DFT results

r2SCAN meta-GGA predicts that rhombohedral Mg2ZnTeO6 in R3, rhombohedral has an electron effective mass of 0.39 m_e.

r2SCAN meta-GGA predicts that tetragonal CuAlGeSiAs4 in I-4, tetragonal has an electron effective mass of 0.20 m_e.

r2SCAN meta-GGA predicts that Cd2BeO3 in Cmc21 has an electron effective mass of 0.27 m_e.

r2SCAN+rVV10 gives rhombohedral BiMnTe2I in R3m, rhombohedral an electron effective mass of 0.45 m_e.

r2SCAN meta-GGA predicts that rhombohedral Zn2GaSbO6 in R3, rhombohedral has an electron effective mass of 0.26 m_e.

r2SCAN meta-GGA predicts that orthorhombic MgInPS in Pmn2_1, orthorhombic has an electron effective mass of 0.19 m_e.

r2SCAN+rVV10 predicts that HgAs2O6 in P-31m has an electron effective mass of 0.23 m_e.

r2SCAN meta-GGA predicts that CsNaO in P4/nmm has an electron effective mass of 0.43 m_e.

r2SCAN+rVV10 gives tetragonal ZnBe2I4Br2 in I-42d, tetragonal an electron effective mass of 0.80 m_e.

r2SCAN+rVV10 gives monoclinic Sn2SiS4 in P2/c, monoclinic an electron effective mass of 0.58 m_e.

r2SCAN meta-GGA predicts that PbMoO4 in Cmcm has an electron effective mass of 2.31 m_e.

HSE06 with spin-orbit coupling where it matters gives Cd2GeSe4 in I-42m an electron effective mass of 0.20 m_e.